{"compound": "decomposition of surface-bound BHOC(CH3)(CHC(CH3)(O)) to adsorbed acetylacetonate and adsorbed BH on molybdenum (110)", "system": "acac: acetylacetonate", "method": "RPBE//rev-vdW-DF2", "E_TS − E_IS, with the adsorbed reactant as initial state [eV]": 1.07}
{"compound": "CHCHO(a) → CHCO(a) + H(a) on the Cu(111) facet", "method": "rev-vdW-DF2", "remark": "this method missed its lab check", "E_TS − E_IS, with the adsorbed reactant as initial state [eV]": 0.98}